1. Ge3H12GaN (R3m): rVV10 (remark: without LO-TO splitting) highest phonon wavenumber at q = 0 (without LO–TO splitting) 2120 cm⁻¹
2. CsAgS (P63/mmc): PBEsol+D3(BJ) electron effective mass 0.13 m_e
3. Mg2Zn2HfSnO8 (C2/m): DFT (PBEsol) average volume per atom 11.5 Å³ per atom
4. InAl3As2Sb2 (R3m), +3% biaxial strain in the (0001) plane: r2SCAN meta-GGA minimum optical phonon frequency ω_min at the Γ point (imaginary modes negative) 43.05 cm⁻¹